Simulation summary

Ru(CO)5 adsorbed on Al/Ru-terminated RuAl(110) | optB88-vdW//rev-vdW-DF2 (remark: the same calculation in rev-vdW-DF2 missed its lab check; a pose with a barely broken bond is lower; some starts fell apart, so it may be short-lived) | adsorption energy (negative if bound) -4.01 eV | formation energy (against Ru(s), CH4(g), H2O(g) and H2(g)) 5.83 eV